formula & system & functional & remark & quadrupole coupling C_Q of ¹⁷O [MHz] \\
\hline
amorphous InGaZnO4 generated with a cooling rate of 3 K/ps & O atom (bonded to 1 In, 2 Ga and 1 Zn at 1.90 to 2.39 Å), defect-free, melt-quenched sample 8 & r²SCAN with semicore states & such values missed their lab check; a learned potential made the glass & -2.03 \\